Relaxed structures from a DFT study of interstitial In near the interface of amorphous HfO2 on amorphous In3GaZn2O8

They can include metastable forms and reference structures, such as a clean host or a free molecule. Learned potentials proposed many of the starting structures, and made any amorphous part.

A periodic cell (Ga10Hf40In30O160Zn20), relaxed in r2SCAN:
260
Lattice="11 0 0 0 11 0 0 0 26.6804" pbc="T T T"
O 7.903 0.946 0.005
O 4.346 5.713 0.339
In 1.728 9.24 0.268
O 5.066 10.983 0.534
Ga 0.841 4.065 0.748
O 3.467 8.236 0.752
O 10.516 5.379 0.921
In 9.623 1.817 0.956
Zn 5.062 1.857 1.072
O 0.404 7.771 1.144
O 6.99 5.281 1.442
Zn 6.914 7.381 1.434
O 7.426 9.614 1.487
O 8.861 7.317 1.636
In 9.632 9.372 1.802
O 0.577 2.605 1.923
O 0.722 10.185 1.929
In 1.872 0.936 2.03
O 1.943 5.016 2.008
In 4.865 9.478 1.975
In 3.663 6.476 2.118
Zn 7.222 0.395 2.238
In 8.88 5.224 2.323
O 3.569 2.143 2.405
Ga 0.736 6.431 2.407
O 9.241 0.384 2.484
O 6.394 2.24 2.537
Zn 5.923 4.091 2.472
O 9.126 3.164 2.767
O 5.388 7.579 2.777
O 3.15 10.394 2.97
Zn 3.025 3.765 3.304
O 2.123 7.293 3.319
O 4.592 4.99 3.49
O 5.822 10.675 3.546
O 10.527 5.849 3.668
In 1.577 9.211 3.729
Zn 4.308 0.862 3.797
O 10.298 9.07 3.901
Zn 7.744 2.368 3.969
In 10.993 3.4 3.961
O 0.735 1.268 4.222
O 7.903 5.587 4.222
In 9.988 0.124 4.504
In 9.252 7.342 4.627
In 5.789 6.545 4.661
O 1.876 3.835 4.842
O 7.3 8.053 4.894
O 8.043 0.648 4.962
In 6.686 9.915 5.329
O 3.568 1.385 5.45
O 9.812 3.629 5.643
O 7.079 3.032 5.689
O 3.889 6.873 5.737
Ga 8.097 4.601 5.825
O 1.904 9.181 5.794
In 1.591 1.318 6.184
In 2.667 5.208 6.207
O 6.322 5.428 6.331
O 4.781 9.699 6.333
O 10.728 0.113 6.5
O 9.923 7.935 6.497
Ga 3.427 8.437 6.57
Ga 4.29 0.417 6.851
Zn 5.513 3.525 6.877
Zn 0.302 9.219 6.881
In 7.675 1.384 6.986
O 7.53 10.308 7.219
O 5.609 1.517 7.443
O 8.809 5.317 7.417
O 1.034 5.544 7.393
O 3.834 4.164 7.523
In 10.586 4 7.653
O 2.748 0.344 7.816
O 0.892 2.314 7.921
Ga 9.161 7.068 7.879
O 9.12 2.305 8.105
Zn 6.53 5.986 8.121
O 3.027 8.096 8.397
In 10.418 0.615 8.588
O 7.595 7.564 8.727
O 6.377 4.001 8.781
O 0.537 9.756 8.759
Zn 1.446 6.693 8.902
In 7.121 9.683 9.13
O 10.458 6.995 9.201
Zn 2.109 2.055 9.414
In 2.625 9.959 9.438
Zn 5.438 1.238 9.462
In 4.361 4.402 9.578
O 4.984 10.304 9.647
O 7.324 1.09 9.7
In 8.057 3.343 9.738
O 5.413 6.324 9.697
O 10.068 4.258 9.774
O 9.174 10.036 9.795
O 4.018 2.397 9.898
O 2.693 5.721 10.149
Ga 10.56 8.743 10.139
In 3.87 7.406 10.45
O 10.531 1.205 10.573
O 1.308 8.119 10.649
O 2.277 0.502 10.73
Ga 9.827 5.921 10.741
O 1.649 3.106 11.11
O 8.045 5.287 11.146
In 6.97 7.008 11.089
O 9.292 7.704 11.249
O 6.728 9.048 11.153
In 8.62 0.626 11.275
In 10.639 3.078 11.626
O 3.586 9.101 11.564
O 8.508 2.738 11.732
Ga 5.217 10.098 11.658
In 3.569 1.946 11.962
O 4.035 4.108 12.016
In 2.046 4.928 12.048
Zn 0.856 0.438 12.071
O 5.415 0.904 12.228
O 10.873 5.322 12.164
O 5.156 6.798 12.367
In 1.828 8.521 12.643
O 0.041 9.707 12.582
Zn 8.095 4.264 12.91
In 8.867 8.783 12.938
O 8.11 10.734 13.027
O 10.692 1.605 13.23
Ga 4.954 5.154 13.184
O 2.37 1.175 13.435
O 2.162 6.575 13.414
O 5.46 9.761 13.56
O 6.396 4.18 13.713
O 7.552 7.413 13.765
O 1.217 4.005 13.917
Zn 5.724 7.928 13.95
O 10.281 7.591 14.133
Hf 6.298 0.392 14.228
O 9.288 4.602 14.381
Hf 0.019 5.703 14.384
Zn 0.037 9.254 14.586
Zn 9.694 0.869 14.746
Hf 1.191 2.19 14.674
O 4.284 5.334 14.922
O 1.996 8.687 14.851
O 5.16 1.979 15.025
O 8.025 0.372 15.423
Zn 8.284 6.769 15.439
Hf 3.047 6.994 15.42
O 0.3 10.803 15.567
O 10.435 2.44 15.745
Hf 5.818 3.92 15.695
O 4.826 7.976 15.659
O 1.458 5.858 15.955
O 2.445 2.52 16.23
O 5.758 10.793 16.178
O 7.48 2.798 16.313
O 6.992 5.448 16.324
O 9.971 5.955 16.286
Hf 9.228 3.909 16.427
O 3.02 10.889 16.466
Hf 4.321 1.298 16.803
Hf 1.539 9.753 16.844
O 7.626 7.989 16.946
Hf 5.763 8.951 17.17
Hf 7.746 0.926 17.338
O 4.737 3.439 17.32
O 2.521 7.86 17.378
O 10.758 8.271 17.432
O 0.058 4.12 17.66
Hf 0.548 6.403 17.719
O 9.419 10.698 17.728
Hf 1.934 3.329 17.955
O 8.57 4.633 18.232
O 5.907 1.282 18.326
O 9.162 2.071 18.313
Hf 7.038 6.022 18.306
Hf 8.998 8.808 18.331
O 5.295 7.378 18.4
O 7.162 10.014 18.509
O 4.464 9.859 18.558
O 1.238 10.63 18.635
O 3.329 1.958 18.704
O 2.135 5.176 18.762
O 0.828 2.107 19.146
Hf 10.412 0.551 19.305
Hf 5.222 3.021 19.432
O 5.961 4.842 19.36
Hf 3.605 8.122 19.401
Hf 9.974 3.663 19.465
O 8.289 7.184 19.465
O 10.626 5.878 19.551
O 1.47 7.712 19.795
O 9.956 9.461 20.041
Hf 5.861 10.683 20.033
Hf 2.467 0.687 20.104
O 6.798 2.446 20.517
O 4.488 1.025 20.736
Hf 1.491 5.772 20.679
O 3.61 6.546 20.675
O 9.767 1.941 20.766
O 8.675 4.518 20.771
O 2.705 9.716 20.777
O 5.069 9.012 20.938
O 0.597 0.192 21.073
O 0.453 3.978 21.054
Hf 9.253 6.367 21.146
O 4.283 3.682 21.156
Hf 0.682 9.079 21.207
O 7.304 10.657 21.384
O 2.277 1.931 21.738
O 0.066 6.97 21.919
Hf 7.459 3.468 22.012
Hf 0.291 2.142 22.107
O 7.986 7.625 22.099
Hf 4.386 5.479 22.229
O 6.399 5.197 22.409
O 2.242 5.624 22.563
Hf 3.88 9.131 22.603
Hf 4.133 2.135 22.652
Hf 8.184 9.536 22.672
O 1.936 8.554 22.846
O 10.195 9.394 22.826
O 4.187 0.021 23.136
O 8.848 5.386 23.121
O 6.171 2.348 23.283
O 8.873 2.613 23.31
O 4.772 7.361 23.304
O 4.017 4.038 23.634
O 0.591 0.66 23.759
O 0.426 3.24 23.84
Hf 7.249 6.587 23.82
Hf 1.333 6.858 23.842
O 7.261 8.649 24.283
O 8.596 10.922 24.282
O 3.202 1.824 24.573
Hf 9.716 4.191 24.555
Hf 7.501 1.706 24.713
Hf 10.489 10.236 24.709
O 6.121 0.178 24.946
O 10.916 5.897 24.927
O 3.714 9.19 24.891
O 5.745 5.777 25.007
O 2.785 6.288 25.081
Hf 4.115 0.11 25.275
Hf 1.17 1.873 25.293
O 0.569 8.489 25.264
O 8.055 3.498 25.542
O 8.38 6.278 25.536
Hf 3.863 4.29 25.601
Hf 4.469 7.364 25.597
Hf 7.268 9.87 26.089
O 10.834 0.547 26.234
O 10.601 3.11 26.215
O 9.279 9.133 26.24
O 5.308 3.115 26.337
O 2.175 3.492 26.297
Zn 6.756 4.688 26.312
Hf 10.027 7.101 26.366
O 2.381 0.305 26.533
O 6.027 8.27 26.576

A periodic cell (Ga20Hf80In61O320Zn40, charge +3), relaxed in HSE06:
521
Lattice="11 11 0 -11 11 0 0 0 26.6804" pbc="T T T"
O -5.772 14.363 0.014
O 4.327 5.875 0.332
In 1.683 9.276 0.271
O 4.317 16.765 0.344
In 1.732 20.237 0.259
O -5.943 10.981 0.509
O 5.032 11.066 0.546
O -7.517 8.276 0.741
O 3.45 8.337 0.718
Ga 0.804 15.093 0.734
Ga 0.824 4.091 0.759
In -1.357 1.835 0.949
O -0.502 5.411 0.936
O -0.525 16.396 0.897
In -1.385 12.841 0.954
O 0.376 7.818 1.138
Zn -5.975 12.801 1.118
Zn 5.043 12.928 1.101
O 0.434 18.763 1.092
O -3.973 5.295 1.441
Zn -4.109 7.367 1.405
Zn 6.904 7.465 1.437
O 7.441 9.668 1.449
O -3.972 16.386 1.394
O -3.608 9.702 1.483
O -2.165 7.369 1.581
O -2.127 18.376 1.574
In -1.425 9.411 1.805
In -1.386 20.408 1.78
O 0.593 2.594 1.912
O 0.661 10.252 1.896
In 1.863 11.983 1.935
O 0.551 13.619 1.887
O 0.695 21.196 1.892
O 1.929 5.084 1.965
In -6.121 9.505 1.982
In 4.8 9.551 1.957
In -9.122 11.932 1.95
O 1.918 16.055 1.979
In 3.636 6.568 2.123
Zn -5.215 15.108 2.088
In 3.654 17.523 2.128
Zn 7.197 11.43 2.226
Zn -3.797 11.446 2.328
In -2.144 16.275 2.34
In -2.106 5.285 2.373
Ga 0.712 6.473 2.403
O -7.47 13.133 2.443
O 3.532 13.192 2.411
Ga 0.723 17.46 2.39
O -1.788 11.428 2.477
O 9.227 11.418 2.467
O -4.596 13.28 2.512
O 6.417 13.297 2.518
Zn 5.923 15.149 2.475
O -1.827 3.219 2.784
O -5.608 7.609 2.771
O 5.357 7.67 2.754
O -1.878 14.225 2.782
O -7.882 10.393 2.919
O 3.079 10.457 2.921
Zn 3.035 3.833 3.255
O 4.624 5.032 3.344
O 2.09 7.388 3.265
Zn 2.995 14.832 3.283
O 2.101 18.339 3.294
O 5.76 10.727 3.515
O 4.585 16.041 3.48
O -5.234 10.702 3.582
O -0.505 16.929 3.637
O -0.521 6.012 3.676
In 1.486 9.283 3.657
In 1.535 20.243 3.688
Zn -6.794 11.844 3.841
Zn 4.227 11.893 3.786
O -0.785 9.152 3.911
Zn 7.762 13.422 3.946
O -0.734 20.082 3.877
In 0.007 3.319 4.001
Zn -3.342 13.514 3.983
In -0.039 14.46 3.966
O 0.655 1.244 4.292
O -3.106 5.642 4.26
O 0.633 12.37 4.252
O -3.098 16.64 4.256
In 9.92 11.099 4.492
In -1.076 11.198 4.499
In 5.772 6.537 4.593
In -1.784 18.383 4.638
O 1.844 3.982 4.738
In -5.214 6.596 4.675
In -1.764 7.42 4.698
O 7.263 8.099 4.813
O 1.845 14.94 4.811
O -3.718 8.112 4.934
O 7.992 11.663 4.919
O -3.006 11.734 4.976
In 6.595 9.92 5.268
In -4.329 9.977 5.344
O -7.559 12.295 5.502
O 3.503 12.371 5.461
O -1.206 3.635 5.649
O 3.803 6.865 5.631
O -1.18 14.784 5.644
O 1.82 9.312 5.688
O -3.931 14.136 5.749
O 7.066 14.081 5.673
O 3.85 17.933 5.67
Ga -2.898 4.64 5.844
O -9.141 9.337 5.751
Ga -2.917 15.696 5.888
In 1.552 12.298 6.142
In 2.574 5.233 6.211
In -9.482 11.997 6.231
In 2.64 16.283 6.185
O 4.697 9.692 6.28
O -4.678 5.484 6.353
Ga 3.304 8.442 6.412
O -6.211 9.715 6.365
O -4.691 16.58 6.352
Ga -7.624 8.495 6.513
O 10.612 10.968 6.501
O -0.279 11.104 6.491
O -1.134 18.87 6.535
O -1.066 7.906 6.597
Ga 4.223 11.387 6.84
Zn 5.498 14.565 6.832
Zn 0.313 9.223 6.926
Ga -6.735 11.417 6.891
In 7.615 12.399 6.898
Zn -5.496 14.645 6.914
Zn 0.286 20.105 6.932
In -3.362 12.458 7.011
O 7.385 10.345 7.164
O -3.456 10.369 7.232
O 5.548 12.525 7.387
O -5.432 12.574 7.388
O 1.066 16.57 7.449
O 3.821 4.3 7.525
O -2.174 5.272 7.473
O 0.972 5.464 7.472
O 3.827 15.218 7.468
O -2.219 16.288 7.532
In -0.384 15.063 7.622
In -0.43 3.887 7.654
O 0.83 2.156 7.888
O -8.218 11.239 7.941
O 2.702 11.33 7.865
O 0.919 13.335 7.894
Ga -1.724 6.963 7.98
O -1.84 13.383 8.017
Ga -1.892 18.041 7.95
O -1.972 2.238 8.108
O 2.698 8.137 8.137
Zn -4.793 17.187 8.145
Zn -4.524 5.962 8.168
O 2.882 19.095 8.244
In 10.317 11.524 8.535
In -0.54 11.763 8.47
O 7.502 7.579 8.738
O -3.375 7.462 8.782
O 6.338 15.013 8.804
O -4.712 15.235 8.822
O 0.495 20.714 8.815
Zn 1.527 6.676 8.921
O 0.351 9.801 8.867
In -3.91 9.51 9.024
Zn 1.515 17.737 8.954
In 7.044 9.685 9.055
Zn -8.818 12.872 9.293
Zn 2.199 12.91 9.316
O -0.584 18.02 9.262
O -0.5 7.038 9.405
In 2.58 9.8 9.419
Zn 5.383 12.246 9.35
Zn -5.553 12.281 9.397
In -8.426 9.712 9.534
In 4.314 15.447 9.493
In 4.298 4.484 9.594
O 4.893 10.296 9.619
O -3.686 12.513 9.582
O 9.073 9.994 9.672
O -5.699 10.323 9.686
In -2.952 14.561 9.652
In -3.011 3.229 9.772
O -0.968 4.175 9.781
O -5.701 6.379 9.834
O 5.178 6.588 9.848
O 7.224 12.063 9.782
O -6.986 13.421 9.837
O -0.893 15.267 9.774
O 4.014 13.43 9.896
O -2.146 9.909 10.063
O 2.642 5.669 10.235
Ga -0.563 8.819 10.202
O 2.71 16.667 10.216
Ga -0.483 19.777 10.226
O -0.549 1.104 10.5
O -0.59 12.148 10.479
O -8.634 11.385 10.72
O 2.29 11.394 10.721
O 1.352 19.034 10.681
O 1.684 8.159 10.753
Ga -1.177 16.921 10.765
Ga -1.229 5.744 10.851
In -4.002 6.85 10.982
In 6.967 7.09 10.957
O 1.675 2.901 11.084
In -2.589 11.793 11.124
O -2.984 16.315 11.131
O -3.038 5.044 11.163
In 3.686 7.292 11.224
O 6.768 9.169 11.158
In 8.572 11.43 11.242
O 1.672 13.95 11.186
In 3.857 18.138 11.195
O -1.823 18.664 11.294
O -1.915 7.401 11.411
In -0.363 2.927 11.512
O -4.298 8.862 11.505
O -7.349 9.112 11.518
Ga 5.255 10.16 11.51
In -0.354 14.004 11.515
Ga -5.748 10.078 11.619
O -2.415 13.815 11.706
O -2.478 2.547 11.77
Zn 0.687 11.243 11.772
Zn -10.182 11.342 11.829
In -7.416 12.883 11.869
In 3.562 12.918 11.905
In 2.07 4.714 12.022
O -0.286 9.49 12.015
O -6.877 15.053 11.979
In 2.027 15.825 12.031
O 3.767 9.234 12.076
O 4.019 15.058 12.113
O -0.178 20.667 12.067
O -0.142 5.044 12.228
O -5.557 11.877 12.204
O -0.104 16.25 12.161
O 5.394 11.846 12.338
O 5.421 6.745 12.537
In -2.38 9.032 12.564
O -5.467 6.657 12.659
In 1.358 19.329 12.75
In 1.106 8.078 12.808
Zn -3.057 4.002 12.916
O -2.993 10.975 12.939
Zn -2.914 15.253 12.9
O -0.119 1.5 13.143
O 2.607 6.518 13.118
O 8.285 10.677 13.14
O 2.668 17.617 13.109
In -1.865 19.698 13.08
Ga 5.022 5.054 13.195
O -0.078 12.399 13.152
Ga 4.951 16.026 13.327
O -8.346 11.971 13.525
O 2.633 12.001 13.557
O -5.724 9.87 13.705
O 1.502 3.804 13.823
O -4.569 15.07 13.779
O 5.558 9.826 13.886
O 6.285 14.902 13.854
O 1.301 15.021 13.931
O -0.261 18.511 13.854
Zn -4.976 8.069 14.009
O -0.227 7.129 14.055
Zn 5.921 7.913 14.062
In 3.478 10.156 14.055
O -3.222 18.56 14.057
Hf -4.641 11.496 14.241
Zn -7.57 10.359 14.333
Hf 6.436 11.517 14.307
O -2.092 4.711 14.426
O -2.965 8.116 14.356
Zn 9.768 11.515 14.419
O -1.702 15.459 14.411
Hf -0.031 16.616 14.375
Hf -0.023 5.089 14.456
O 2.172 8.63 14.576
O -8.763 8.794 14.616
Hf 1.246 13.193 14.572
Hf 1.253 1.974 14.679
Zn -1.155 11.599 14.678
O 4.328 5.246 14.926
O 4.272 16.285 15.04
O -5.833 12.941 15.102
O 5.117 12.869 15.187
Zn -2.812 6.416 15.297
Hf 3.05 6.833 15.278
Zn -0.994 8.402 15.311
O -0.006 10.101 15.342
Hf 3.145 18.039 15.338
O -0.352 3.092 15.414
O -10.58 11.069 15.441
O -2.914 11.429 15.377
O 8.156 11.718 15.393
O -6.063 7.972 15.63
O -0.442 13.249 15.642
Zn -2.714 17.681 15.638
O 4.765 7.949 15.669
Hf -5.178 14.898 15.763
Hf 5.702 14.856 15.846
O 1.485 16.953 15.785
O 1.517 5.631 15.867
O 3.065 10.638 16.124
O -5.127 10.807 16.213
O 2.4 13.254 16.226
O -0.991 16.923 16.232
O -1.021 5.827 16.273
O -7.899 10.725 16.268
O 5.974 10.812 16.276
O -8.548 13.341 16.27
O -3.49 13.802 16.332
O -4.109 5.421 16.375
Hf -1.658 14.753 16.422
O -4.143 16.496 16.393
O 7.341 13.827 16.529
Hf -1.867 3.855 16.555
Hf 1.397 9.585 16.715
Hf -9.643 9.759 16.68
Hf 4.278 12.108 16.915
Hf -6.668 12.218 16.881
O 7.618 7.966 17.035
O 2.269 7.752 17.133
O -3.397 7.896 17.09
Hf -5.195 8.944 17.2
Hf 5.77 8.902 17.189
O 2.47 18.874 17.215
O -0.388 8.183 17.291
Hf -3.232 11.913 17.299
Hf 7.736 11.907 17.348
O -6.317 14.388 17.34
O 4.469 14.368 17.366
O -0.224 19.303 17.361
O 0.18 15.086 17.539
Hf 0.572 6.287 17.624
Hf 0.653 17.429 17.632
O 0.103 4.112 17.719
O -1.598 10.677 17.72
O 9.416 10.705 17.694
Hf 2.003 3.323 17.927
Hf 2.071 14.297 17.894
O -1.705 2.14 18.122
O -1.709 13.107 18.149
O -2.356 15.645 18.134
O -2.398 4.71 18.287
Hf -3.961 6.066 18.334
O -5.049 12.286 18.343
O -5.731 7.417 18.42
Hf -2.062 8.801 18.425
O 1.259 10.64 18.421
O 5.908 12.271 18.384
Hf -3.914 16.992 18.356
Hf -1.983 19.814 18.351
O 5.298 7.418 18.461
O -6.526 9.933 18.517
O 4.434 9.924 18.471
O -3.825 10.003 18.536
O -9.723 10.671 18.46
O 7.18 9.997 18.558
O 2.168 5.186 18.73
O 3.339 12.811 18.689
O -7.632 12.919 18.705
O 2.171 16.19 18.689
O 0.919 2.115 19.144
O 0.916 13.138 19.116
Hf -0.51 0.576 19.221
Hf -0.508 11.577 19.2
O 5.905 15.813 19.23
O -5.026 15.814 19.341
Hf -7.387 8.185 19.413
Hf -0.938 14.697 19.407
Hf -0.963 3.697 19.491
O -0.319 5.931 19.537
Hf 3.686 8.176 19.54
Hf -5.768 14.004 19.473
Hf 5.212 14.006 19.477
O -0.314 16.88 19.465
O -2.654 18.189 19.478
O -2.721 7.193 19.557
O 1.505 18.736 19.72
O 1.573 7.768 19.806
O -0.963 9.453 19.999
Hf -5.126 10.716 20.044
Hf 5.88 10.724 20.043
O -0.988 20.504 19.988
Hf -8.509 11.708 20.115
Hf 2.475 11.704 20.152
O -4.176 13.455 20.518
O 6.817 13.505 20.522
O -1.185 12.964 20.643
Hf 1.528 16.795 20.619
O -1.186 1.942 20.67
Hf 1.535 5.81 20.651
O 3.651 6.535 20.692
O -8.3 9.737 20.744
O -6.494 12.056 20.746
O -2.308 15.523 20.673
O 3.615 17.586 20.658
O -2.288 4.522 20.777
O 2.712 9.766 20.809
O 4.498 12.059 20.761
O -5.953 9.041 20.902
O 5.042 9.043 20.917
O 0.477 4 21.039
O -10.376 11.201 20.998
O 0.6 11.203 20.992
O 0.459 15.012 21.021
Hf -1.699 17.352 21.129
Hf -1.711 6.365 21.179
Hf 0.699 9.09 21.225
O -6.692 14.7 21.197
O 4.27 14.711 21.153
Hf 0.7 20.085 21.186
O -3.679 10.635 21.368
O 7.293 10.668 21.393
O -8.709 12.938 21.745
O 2.266 12.948 21.751
O 0.106 18 21.847
O 0.109 6.996 21.904
Hf -3.509 14.52 21.988
Hf 7.466 14.524 22.037
Hf 0.304 2.149 22.088
O -2.964 7.624 22.133
Hf 0.262 13.167 22.082
O -2.949 18.633 22.079
Hf 4.376 16.522 22.24
Hf 4.382 5.492 22.299
O -4.608 5.24 22.392
O -4.595 16.236 22.388
O 2.241 16.647 22.523
O 2.244 5.637 22.554
Hf -7.109 9.141 22.608
Hf 3.877 9.184 22.666
Hf -2.802 9.538 22.677
Hf 8.218 9.547 22.656
Hf -6.842 13.159 22.685
Hf 4.135 13.179 22.677
O -0.785 9.409 22.806
O 1.956 19.568 22.813
O -0.77 20.422 22.791
O 1.957 8.576 22.862
O -2.149 16.371 23.041
O -2.166 5.377 23.108
O -6.802 11.033 23.127
O 4.197 11.079 23.151
O -4.794 13.376 23.249
O -2.068 13.624 23.226
O -2.105 2.624 23.276
O -6.208 7.382 23.275
O 4.792 7.418 23.285
O 6.181 13.381 23.276
O 4.025 15.075 23.636
O 0.607 0.694 23.722
O 0.57 11.699 23.716
O -6.949 15.044 23.702
O 0.424 3.256 23.817
Hf -3.758 6.614 23.828
Hf 1.334 6.871 23.843
O 0.43 14.278 23.804
Hf -3.74 17.613 23.777
Hf 1.351 17.876 23.822
O 7.296 8.664 24.245
O -2.383 10.926 24.236
O -3.75 8.68 24.273
O 8.621 10.926 24.25
Hf -1.276 15.229 24.525
Hf -1.278 4.218 24.555
Hf -3.44 12.7 24.642
O -7.773 12.823 24.591
O 3.204 12.868 24.584
Hf -0.498 10.261 24.699
Hf 7.532 12.713 24.682
Hf -0.476 21.262 24.688
O -0.081 5.921 24.928
O -7.274 9.19 24.855
O 3.731 9.251 24.862
O -4.873 11.237 24.939
O -0.078 16.93 24.889
O -5.258 5.811 25.019
O 5.742 5.84 24.988
O 2.814 6.32 25.046
O 6.138 11.206 24.952
O 2.804 17.312 25.043
O 0.598 19.521 25.234
Hf 1.18 1.919 25.265
O 0.569 8.517 25.254
Hf -6.882 11.102 25.265
Hf 4.126 11.166 25.296
Hf 1.152 12.92 25.255
O -2.996 14.531 25.409
O -2.961 3.521 25.483
O -2.609 6.291 25.505
O -2.59 17.259 25.46
Hf -6.52 7.392 25.62
Hf 4.486 7.444 25.599
Hf 3.835 15.339 25.605
Hf 3.847 4.405 25.664
Hf -3.73 9.923 26.093
Hf 7.315 9.903 26.058
O -0.147 0.591 26.189
O -0.403 3.141 26.212
O -1.726 9.178 26.227
O -0.161 11.587 26.192
O -0.44 14.135 26.179
O -1.687 20.159 26.204
O 2.158 3.543 26.277
Zn -4.247 4.685 26.314
O 2.135 14.535 26.273
Zn -4.142 15.813 26.252
Hf -0.992 7.133 26.378
O 5.269 14.189 26.372
Hf -0.968 18.123 26.358
O 6.046 8.34 26.534
O -8.618 11.294 26.517
O 2.361 11.327 26.51
O -4.956 8.304 26.564
O -3.051 11.996 26.604
O 7.951 11.979 26.639
